DFT results

## Mg3O4Zn (space group Cmmm), 6 GPa
rigid-ion Morse (force field) results
average volume per atom: 9 Å³ per atom